Formula, Symmetry, Case, Method, Remark, Result
OsBiSe, P21/c, "(001) surface, 12.0 Å film", optPBE-vdW, -, work function 4.63 eV
tetragonal intermetallic Hf8FeCoZn2, "I4/mmm, tetragonal", -, rVV10+SOC, -, net moment 0.09 μB/atom
rhombohedral Mo2CoNiSi2 (molybdenum cobalt nickel silicide), "R3m, rhombohedral", "substitutional antimony on the silicon site (4-fold site), 1-in-8 replacement", vdW-DF2, doubtful: it includes the strain energy of another functional's geometry, substitution energy 0.89 eV
monoclinic Zr2CoGe (zirconium cobalt germanide), "P21/m, monoclinic", "(110)-oriented surface, 9.0 Å thick", HSE06, -, density of states within about 0.2 eV of the Fermi level 0.509 states/eV per atom
monoclinic AuSb2S2, "P21/m, monoclinic", -, r2SCAN+rVV10, -, density of states within about 0.2 eV of the Fermi level 0.177 states/eV per atom
monoclinic MgGaAlO4 (magnesium gallium aluminum oxide), "Cm, monoclinic", "neutral aluminum vacancy (6-fold site), 28 atoms per supercell", HSE06, -, theoretical widest gap near the Fermi level 2.778 eV; theoretical gap between filled and empty levels 0.185 eV; net spin moment of the cell 3 μB; largest spin moment on one atom 0.688 μB
rhombohedral Mn3GeC, "R-3m, rhombohedral", "substitutional aluminum on the germanium site, 1-in-7 replacement", PBEsol, -, substitution energy -0.55 eV
tetragonal Mg2NF(110) surface, "I41/amd, tetragonal", 4.4 Å thick, HSE06, -, ionization energy 4.82 eV
cubic Ca3MgN (calcium magnesium nitride), "Pm-3m, cubic", -, r2SCAN+rVV10, -, density of states within about 0.4 eV of the Fermi level 0.631 states/eV per atom
monoclinic Pb5HgTe6 (lead mercury telluride), "C2/m, monoclinic", "substitutional bromine on the tellurium site (site 1 of 2), 1-in-24 replacement", PET-MAD-S 1.6 (machine-learned potential), -, substitution energy -1.05 eV
RhNi4, I4/m, "(101) surface, 9.0 Å film", PBEsol, -, work function 4.82 eV
MgAl11N8As4, P3m1, middle pair, OFR2, -, density of states within about 0.4 eV of the Fermi level 0.091 states/eV per atom
tetragonal intermetallic Ca6ZnAl, "I4/mmm, tetragonal", -, PBEsol, -, volume 32.3 Å³/atom
Mg2CdZn2Se5, P1, -, DD-r2SCANH, -, theoretical widest gap near the Fermi level 2.816 eV; theoretical gap between filled and empty levels 2.816 eV
Cu3Au-type SnNi3, -, "substitutional chromium on the tin site, 1-in-8 replacement", r2SCAN+rVV10, -, density of states within about 0.4 eV of the Fermi level 0.842 states/eV per atom; largest spin moment on one atom 2.507 μB
cubic LiEuH3 (lithium europium hydride), "Pm-3m, cubic", -, r2SCAN, -, density of states within about 0.4 eV of the Fermi level 0.840 states/eV per atom; spin polarisation near the Fermi level 99.97 %; largest spin moment on one atom 6.837 μB